First-principles data

PBEsol run on Ba2SrCaSe4 [#10] (remark: without LO-TO splitting) finished: highest zone-center phonon frequency = 184 cm⁻¹